{"formula": "Hf-Fe-Pt compound Hf3FePt12", "sg": "P4/mmm, #123", "case": "neutral V_Hf center (site 2 of 2), 32-atom cell, from the pure elements", "xc": "DFT-r2SCAN", "ΔEf [eV]": 5.3}
{"formula": "NaSrRhF6 (sodium strontium rhodium fluoride)", "sg": "P312, #149", "case": "neutral V_F center, 27-atom cell, from the pure elements", "xc": "r²SCAN+D3(BJ)", "ΔEf [eV]": 4.5}
{"formula": "Hf2InC MAX phase", "sg": "P63/mmc", "case": "neutral C vacancy, 32-atom cell, from the pure elements", "xc": "PET-OMat-S (machine-learned potential)", "ΔEf [eV]": 3.4}
{"formula": "Sr2RhPt3Si4 (strontium rhodium platinum silicide)", "sg": "P-4m2, #115", "case": "neutral V_Pt center (4-fold site), 30-atom cell, from the pure elements", "xc": "PET-OMat-S (machine-learned potential)", "ΔEf [eV]": 2.6}
{"formula": "Sc4InAl2N7 (scandium indium aluminum nitride)", "sg": "Cm, #8", "case": "neutral V_N center (site 3 of 7), 42-atom cell, from the pure elements", "xc": "DFT-HSE06", "ΔEf [eV]": 4.3}
{"formula": "BaAu6Si8", "sg": "R-3", "case": "neutral Au vacancy, 30-atom cell, from the pure elements", "xc": "PET-OMat-S (machine-learned potential)", "ΔEf [eV]": 1.1}
{"formula": "ZnRa2TeO6", "sg": "Fm-3m, #225", "case": "neutral V_Ra center, 30-atom cell, from the pure elements", "xc": "DFT-HSE06", "remark": "doubtful: it includes the strain energy of another functional's geometry", "ΔEf [eV]": 10.6}
{"formula": "Pd2P", "sg": "P31m", "case": "neutral H interstitial, 27-atom cell, P-rich", "xc": "DFT-PBEsol", "ΔEf [eV]": 0.7}
{"formula": "Nb-Ga-Al compound Nb2Ga3Al3", "sg": "P-4m2, #115", "case": "neutral V_Ga center (site 3 of 3), 32-atom cell, from the pure elements", "xc": "DFT-PBEsol", "ΔEf [eV]": 2.3}
{"formula": "Al4Hf2ZrC6 (aluminum hafnium zirconium carbide)", "sg": "R-3m, #166", "case": "neutral Zr_Hf center, 52-atom cell, from the pure elements", "xc": "DFT-r2SCAN", "ΔEf [eV]": 0.1}
{"formula": "Ta5BGe3", "sg": "P63/mcm, #193", "case": "neutral V_Ta center (8-fold site), 36-atom cell, from the pure elements", "xc": "DFT-PBEsol", "ΔEf [eV]": 0.9}
{"formula": "Zr-Cu-Ga compound ZrCuGa", "sg": "Imm2, #44", "case": "neutral Cu_Zr center (site 2 of 2), 24-atom cell, from the pure elements", "xc": "DFT-PBEsol", "ΔEf [eV]": 2.2}
{"formula": "InGaAl4P6 (indium gallium aluminum phosphide)", "sg": "P3m1, #156", "case": "neutral V_P center (site 4 of 6), 48-atom cell, from the pure elements", "xc": "DFT-r2SCAN", "ΔEf [eV]": 4.5}
{"formula": "CuBaAsS4", "sg": "I-4, #82", "case": "neutral S_i center, 28-atom cell, from the pure elements", "xc": "DFT-PBEsol", "ΔEf [eV]": 0.0}
{"formula": "PdTe2", "sg": "Pnma", "case": "neutral Pd vacancy, 24-atom cell, Te-rich", "xc": "DFT-r2SCAN", "ΔEf [eV]": 0.6}
{"formula": "RbYIn2Cl6", "sg": "R3", "case": "neutral H interstitial, 30-atom cell, from the pure elements", "xc": "DFT-r2SCAN", "remark": "doubtful: it includes the strain energy of another functional's geometry", "ΔEf [eV]": 1.5}
{"formula": "Cr-Ir compound Cr2Ir", "sg": "Fd-3m, #227", "case": "neutral V_Ir center, 24-atom cell, Ir-rich", "xc": "DFT-r2SCAN", "ΔEf [eV]": 3.9}
{"formula": "YGaAl6N8 (yttrium gallium aluminum nitride)", "sg": "P-42m, #111", "case": "neutral V_Al center (site 1 of 3), 32-atom cell, from the pure elements", "xc": "DFT-PBEsol", "remark": "doubtful: the cell, or its vacuum, may be too small for this result", "ΔEf [eV]": 7.4}
{"formula": "Nb-Cu-Al compound NbCuAl", "sg": "I4mm, #107", "case": "neutral H_i center, 27-atom cell, from the pure elements", "xc": "DFT-PBEsol", "ΔEf [eV]": -0.1}
{"formula": "Sc4IrAl3", "sg": "Pmmm", "case": "neutral Sc-on-Al antisite (next to 6 Al and 8 Sc), 32-atom cell, from the pure elements", "xc": "DFT-HSE06", "remark": "doubtful: it includes the strain energy of another functional's geometry", "ΔEf [eV]": 1.6}
{"formula": "MgY2AlN (magnesium yttrium aluminum nitride)", "sg": "P4/mmm, #123", "case": "neutral Y_Al center, 30-atom cell, from the pure elements", "xc": "DFT-PBEsol", "ΔEf [eV]": 3.7}
{"formula": "MnCoB2", "sg": "Pmc21", "case": "neutral Mn-on-Co antisite, 32-atom cell, from the pure elements", "xc": "DFT-HSE06", "remark": "doubtful: it includes the strain energy of another functional's geometry", "ΔEf [eV]": 0.0}
{"formula": "Sc2NbB6 (scandium niobium boride)", "sg": "P6/mmm, #191", "case": "neutral V_B center, 27-atom cell, from the pure elements", "xc": "DFT-PBEsol", "ΔEf [eV]": 3.8}
{"formula": "Mn-Co compound MnCo7", "sg": "Fm-3m, #225", "case": "neutral V_Co center (next to 12 Co), 32-atom cell, Co-rich", "xc": "PET-OMat-S (machine-learned potential)", "ΔEf [eV]": 2.0}
{"formula": "Ti2Mo2C3", "sg": "R-3m", "case": "neutral Ti vacancy, 28-atom cell, from the pure elements", "xc": "PET-OMAD-S (machine-learned potential)", "ΔEf [eV]": 7.7}
{"formula": "Mg-W-Pd compound MgWPd6", "sg": "P4/mmm, #123", "case": "neutral Pd_W center, 32-atom cell, from the pure elements", "xc": "r²SCAN-L", "remark": "doubtful: it includes the strain energy of another functional's geometry", "ΔEf [eV]": -0.3}
{"formula": "La-Ru-Pd-Al compound LaRuPd2Al4", "sg": "R-3m, #166", "case": "neutral Al_i center, 32-atom cell, from the pure elements", "xc": "r²SCAN+SOC", "remark": "doubtful: it includes the strain energy of another functional's geometry", "ΔEf [eV]": 0.6}
{"formula": "MgZn2S3 (magnesium zinc sulfide)", "sg": "P63mc, #186", "case": "neutral Mg_i center, 36-atom cell, from the pure elements", "xc": "DFT-PBEsol", "ΔEf [eV]": 1.9}
{"formula": "Mg-Au-Zn compound Mg2Au9Zn", "sg": "P4/mmm, #123", "case": "neutral V_Au center (site 1 of 4), 24-atom cell, from the pure elements", "xc": "r²SCAN+SOC", "ΔEf [eV]": 0.4}
{"formula": "Sr2GaTaO6", "sg": "Fm-3m", "case": "neutral O vacancy, 40-atom cell, from the pure elements", "xc": "DFT-HSE06", "remark": "doubtful: it includes the strain energy of another functional's geometry", "ΔEf [eV]": 5.6}
{"formula": "CaIrAl4Si2", "sg": "P4/mmm", "case": "neutral Ir-on-Al antisite, 32-atom cell, from the pure elements", "xc": "r²SCAN+SOC", "remark": "doubtful: it includes the strain energy of another functional's geometry", "ΔEf [eV]": 0.1}
{"formula": "Hf-Zr-Ta compound HfZrTa4", "sg": "F-43m, #216", "case": "neutral Hf_Zr center, 24-atom cell, from the pure elements", "xc": "DFT-r2SCAN", "ΔEf [eV]": 0.0}